Calculated properties

- third intermediate in the aqueous cleavage of the Si-P bond of SiF3-PH2 (a cluster model of phosphorus-doped silicon) by water, 3 further explicit waters, in pure water, associative path; at this point: adduct: ωB97M-V/SMD//B3LYP-D4 Wiberg index of the scissile Si–P bond to the leaving group 0.65, IAO charge on the central Si atom 1.86 e, intrinsic atomic orbital (IAO) charge of the departing phosphorus 0.33 e, Wiberg bond order of the new Si–O bond 0.76